{"formula": "anosovite-type tantalum(V) nitride", "case": "(001) face, 10.3 Å film", "xc": "DFT (PBE)", "E_vac − E_CBM [eV]": 3.59}
{"formula": "trigonal HfSiC₂", "sg": "P3m1, trigonal", "case": "Ga(Si) (site 1 of 2), 25% Ga", "xc": "AM05", "remark": "doubtful", "total magnetic moment per cell [μB]": 0.308, "largest local magnetic moment (spin contribution) [μB]": 0.099}
{"formula": "SnGeSeTe", "sg": "Pm", "case": "sheet, 2 layers", "xc": "r2SCAN meta-GGA", "remark": "doubtful", "E_vac − E_CBM [eV]": 3.42}
{"formula": "hexagonal carbon dioxide", "sg": "P6₂22, hexagonal", "xc": "DFT (PBEsol)", "formation enthalpy [eV/atom]": -0.72}